Simulation summary

Within r²SCAN, AgS$_{2}$Sc [No. 164] is found to have a single-crystal elastic constant C11 of 133 GPa, a single-crystal elastic constant C12 of 54.2 GPa, a single-crystal elastic constant C13 of 49.2 GPa, a single-crystal elastic constant C33 of 128 GPa, a single-crystal elastic constant C44 of 6.9 GPa and a single-crystal elastic constant C14 of 4.2 GPa.
strontium hexafluoroplumbate(IV) [No. 225] was studied in r²SCAN, where its heat of formation equals -2.90 eV atom⁻¹.
Within r²SCAN, MgAlVS4 [Imma] is found to have a m$_{e}$*[100] of 0.33 mₑ, an electron effective mass along [010] of 1.6 mₑ and an electron effective mass along [001] of 19 mₑ.
O$_{15}$P$_{5}$Sb [No. 11] was studied in HSE06, where its calculated smallest direct gap equals 2.76 eV, its calculated fundamental gap including spin–orbit effects equals 2.72 eV and its calculated SOC-corrected minimum direct gap equals 2.77 eV.
Within r²SCAN, Co$_{2}$In$_{5}$La [No. 71] is found to have a bulk modulus B of 69 GPa.
Within r²SCAN, Cs$_{2}$KNpO$_{5}$ [No. 71] is found to have a 5p orbital population per Cs atom (occupied states) of 5.9, a cesium 5p band centre (filled states only, valence band top at zero) of -7.65 eV, a 3p orbital population per K atom (occupied states) of 6.0, a potassium 3p band centre (filled states only, valence band top at zero) of -12.75 eV, a 6d orbital population per Np atom (occupied states) of 1.8 and a neptunium 6d band centre (filled states only, valence band top at zero) of -3.14 eV.
Within r2SCAN+rVV10, BaAg2AsSe4 [I222] is found to have a Fermi-level density of states of 0.51 per eV per atom.
Within r2SCAN+rVV10, InSeY$_{2}$ [No. 63] is found to have an intraband plasma frequency of 3.05 eV, a root-mean-square Fermi velocity of 4.41 ×10⁵ m/s, a ρλ of 25.0 ×10⁻¹⁶ Ω m², a minimum plasma energy ħω_p of 2.48 eV, a maximum Drude plasma frequency of 3.79 eV and a best-axis ρλ of 16.5 ×10⁻¹⁶ Ω m².
Within r2SCAN+rVV10, SrSn3Br8 [R-3m] is found to have an electron DOS effective mass of 1.1 mₑ, an effective density of states in the conduction band at 300 K of 2.8e+19 cm⁻³, a splitting between the lowest and second-lowest conduction bands of 0.55 eV, an effective mass of holes of 1.2 mₑ, a density of states effective mass of holes of 3.1 mₑ and a N$_{V}$ (300 K) of 1.4e+20 cm⁻³.
YIr2CuB [P4/mmm] was studied in r²SCAN, where its intraband plasma frequency equals 3.82 eV, its root-mean-square Fermi velocity equals 7.49 ×10⁵ m/s, its ρλ equals 25.8 ×10⁻¹⁶ Ω m², its minimum plasma energy ħω_p equals 3.24 eV, its maximum Drude plasma frequency equals 4.78 eV and its best-axis ρλ equals 17.2 ×10⁻¹⁶ Ω m².
Within r2SCAN+U, FeMg$_{2}$Na$_{3}$O$_{6}$ [No. 12] is found to have a conduction-band effective mass at 5° from [101] of 2.0 mₑ, an electron effective mass along [010] of 4.7 mₑ and a conduction-band effective mass at 10° from [10$\bar{1}$] of 11 mₑ.
Within r2SCAN shifted to the HSE06 gap, GaO$_{2}$PS$_{2}$ [No. 5] is found to have an E$_{onset}$ (direct absorption, α = 1/μm) of 4.88 eV, a calculated E$_{onset}$ − E$_{g}$ of 0.65 eV, an E$_{onset}$ (direct absorption, α = 10/μm) of 5.16 eV, an absorption coefficient at 589 nm from direct transitions of 0.00 per μm and an ideal solar cell efficiency for a 0.5 μm thick absorber with direct absorption only of 0.0 %.
EuHfP2 [R-3m] was studied in r²SCAN, where its cell volume per atom equals 21.4 Å³ per atom.
Within r2SCAN+rVV10, C$_{5}$H$_{2}$Cl$_{2}$N$_{4}$ [No. 19] is found to have a H–N nearest-neighbor distance of 1.05 Å, a C–H nearest-neighbor distance of 1.08 Å, a C–N nearest-neighbor distance of 1.32 Å and a C–Cl nearest-neighbor distance of 1.72 Å.
Ga$_{3}$Zn$_{3}$Zr$_{2}$ [No. 47] was studied in r²SCAN, where its EFG V$_{zz}$ (Zr) equals -0.45 ×10²¹ V/m², its EFG asymmetry (Zr) equals 0.73, its magnitude of e²qQ/h at the Zr site equals 1.91 MHz and its frequency of the uppermost Zr NQR line equals 0.528 MHz.
I$_{6}$Li$_{2}$Tc [No. 148] was studied in r2SCAN+rVV10, where its electron DOS effective mass equals 4.6 mₑ, its effective density of states in the conduction band at 300 K equals 2.4e+20 cm⁻³, its CB1–CB2 separation within the CBM spin channel equals 0.02 eV, its effective mass of holes equals 1.3 mₑ, its density of states effective mass of holes equals 1.7 mₑ and its N$_{V}$ (300 K) equals 5.7e+19 cm⁻³.
Within HSE06, BrP$_{7}$Sr$_{2}$ [No. 11] is found to have a calculated smallest direct gap of 2.52 eV and a calculated fundamental gap including spin–orbit effects of 2.15 eV.
Within r2SCAN+SOC, Cl$_{8}$Cs$_{6}$Hg [No. 148] is found to have a spin-orbit-induced spin splitting in the valence band of 0.00 meV, a valence-band spin-splitting constant of 0.00 eV Å, a spin splitting of the conduction band of 0.00 meV and a conduction band spin splitting parameter α$_{c}$ of 0.00 eV Å.
Within r²SCAN, Ti2GaC MAX phase [P63/mmc] is found to have a (ρλ)_max (worst transport axis) of 52.2 ×10⁻¹⁶ Ω m².
Within r2SCAN+rVV10, Ca2In2Bi3 [C2/m] is found to have a volume-normalised absorption cross-section of a small spherical particle in water over 400–700 nm of 11 μm²/μm³ and a volume-normalised absorption cross-section of a small spherical particle in water over 700–1350 nm of 4.0 μm²/μm³.
Ru2ZrAl [Fm-3m] was studied in r²SCAN, where its Ru–Al nearest-neighbor distance equals 2.71 Å and its Ru–Zr nearest-neighbor distance equals 2.71 Å.
Al$_{5}$Cu$_{3}$La [No. 63] was studied in r²SCAN, where its (ρλ)_max (worst transport axis) equals 50.4 ×10⁻¹⁶ Ω m².
CrNi$_{5}$ [No. 189] was studied in r²SCAN, where its volume-normalised absorption cross-section of a small spherical particle in water over 400–700 nm equals 14 μm²/μm³ and its volume-normalised absorption cross-section of a small spherical particle in water over 700–1350 nm equals 3.0 μm²/μm³.
GaMg$_{3}$Zn$_{2}$ [No. 65] was studied in r²SCAN, where its volume-normalised absorption cross-section of a small spherical particle in water over 400–700 nm equals 9.5 μm²/μm³ and its volume-normalised absorption cross-section of a small spherical particle in water over 700–1350 nm equals 0.90 μm²/μm³.